Computed values

r2SCAN+rVV10 gives perovskite BaTiO3 with 1 Sn for Ti in 8 formula units (stress-free, space group R3m) (remark: not checked against measurements) an ECN of Ti of 5.1, a maximum atomic displacement of Ti relative to its ideal position of 0.19 Å, a mean bond distance around Sn of 2.067 Å, a shortest Sn–ligand distance of 2.061 Å, an ECN of Sn of 6 and a maximum atomic displacement of Sn relative to its ideal position of 0.05 Å.
r2SCAN+rVV10 gives tetragonal P42/nmc ZrO2 with Ti substituting 12.5% of the cations (+2% biaxial strain relative to the polar phase's (111) plane, lowest-energy orientation for this phase, one Zr28Ti4O64 SQS cell) (remark: the tetragonal cell is distorted, and is tetragonal only on average) an effective coordination number (ECN) of Ti of 4.9, a mean bond length around Ti of 1.928 Å, an effective coordination number (ECN) of Zr of 6.2, a mean bond length around Zr of 2.132 Å, an effective coordination number (ECN) of O of 3.0 and a mean bond length around O of 2.098 Å.
r2SCAN+rVV10 predicts that polar o-ZrO2 with 6.25% of the cations replaced by Ti (+2% biaxial strain relative to the polar phase's (001) plane, lowest-energy orientation for this phase, one Zr30Ti2O64 SQS cell) has an effective coordination number (ECN) of Ti of 5.4, a mean bond length around Ti of 1.978 Å, an effective coordination number (ECN) of Zr of 6.5, a mean bond length around Zr of 2.146 Å, an effective coordination number (ECN) of O of 3.2 and a mean bond length around O of 2.132 Å.
r2SCAN+rVV10 gives Al-doped rutile TiO2 with 2 Al replacing Ti and 1 O vacancy per 16 formula units (lowest-energy configuration found, (100) film coherently strained to RuO2, space group P1) (remark: not checked against measurements; the rutile cell can't hold a distortion that may lower it) an ECN of Ti of 5.2, a maximum atomic displacement of Ti relative to its ideal position of 0.45 Å and a maximum atomic displacement of O relative to its ideal position of 0.20 Å.
r2SCAN+rVV10 predicts that rutile TiO2 with 1 Mg for Ti and 1 O vacancy in 8 formula units (lowest arrangement found, stress-free, space group Cm) (remark: not checked against measurements) has an ECN of Ti of 5.4, a maximum atomic displacement of Ti relative to its ideal position of 0.40 Å and a maximum atomic displacement of O relative to its ideal position of 0.19 Å.
r2SCAN+rVV10 predicts that La,Ti-codoped m-Hf0.5Zr0.5O2 (P21/c), 6.25% La and 3.12% Ti per cation site, compensating V_O on 1.56% of O sites (zero stress, one Zr15Hf14La2TiO63 special quasirandom structure (SQS)) has an effective coordination number (ECN) of Ti of 5.2, a mean bond length around Ti of 1.966 Å, an effective coordination number (ECN) of O of 3.3 and a mean bond length around O of 2.134 Å.
r2SCAN+rVV10 gives polar o-Hf0.5Zr0.5O2 with 6.25% of the cations replaced by Ti (-2% biaxial strain relative to the polar phase's (001) plane, lowest-energy orientation for this phase, one Hf15Zr15Ti2O64 SQS cell) an effective coordination number (ECN) of Ti of 5.8, a mean bond length around Ti of 2.010 Å, an effective coordination number (ECN) of Hf of 6.7, a mean bond length around Hf of 2.129 Å, an effective coordination number (ECN) of Zr of 6.7 and a mean bond length around Zr of 2.142 Å.
r2SCAN+rVV10 predicts that SrTiO3 (perovskite) ((110) film coherently strained to SrNbO3, space group Cc) (remark: not checked against measurements) has an ECN of Ti of 5.4, a maximum atomic displacement of Ti relative to its ideal position of 0.18 Å and a maximum atomic displacement of O relative to its ideal position of 0.14 Å.
r2SCAN+rVV10 gives Y/P co-substituted rutile TiO2 (1 Y and 1 P per 8 f.u., each replacing one Ti) (lowest-energy config. found, stress σ = 0, s.g. P1) (remark: not checked against measurements) an ECN of Ti of 4.9, a maximum atomic displacement of Ti relative to its ideal position of 0.27 Å, a mean bond distance around P of 1.544 Å, a shortest P–ligand distance of 1.536 Å, an ECN of P of 4 and a maximum atomic displacement of P relative to its ideal position of 0.76 Å.
r2SCAN+rVV10 predicts that the Ruddlesden-Popper form of Sr4Ti3O10 ((001) film at +3% biaxial strain, space group Aea2) (remark: not checked against measurements; the Ruddlesden-Popper cell can't hold tilts that may lower it) has an ECN of Ti of 5.4, a maximum atomic displacement of Ti relative to its ideal position of 0.18 Å and a maximum atomic displacement of O relative to its ideal position of 0.13 Å.
r2SCAN+rVV10 predicts that perovskite CaTiO3 with 1 Mg and 2 Ta both substituting for Ti per 8 formula units (lowest-energy config. found, stress σ = 0, s.g. P1) (remark: not checked against measurements) has an ECN of Ti of 5.8, a maximum atomic displacement of Ti relative to its ideal position of 0.12 Å, a mean bond distance around Mg of 2.047 Å, a shortest Mg–ligand distance of 2.027 Å, an ECN of Mg of 6 and a maximum atomic displacement of Mg relative to its ideal position of 0.01 Å.
r2SCAN+rVV10 gives rutile TiO2 with 2 Sc for Ti and 2 F for O in 8 formula units (lowest arrangement found, stress-free, space group P1) (remark: not checked against measurements) an ECN of Ti of 5.5, a maximum atomic displacement of Ti relative to its ideal position of 0.25 Å, a maximum atomic displacement of O relative to its ideal position of 0.15 Å and a maximum atomic displacement of F relative to its ideal position of 0.10 Å.